Computed values

* grain-boundary Ti in fcc Cu (Σ13 symmetric tilt, plane (510), axis [001]), solute coverage of 1.02 nm⁻²: DFT-PBEsol (remark: the same calculation in r2SCAN missed its lab check) energy change on moving the solute from its most stable bulk Cu site to the most stable segregation site (negative if bound) -0.82 eV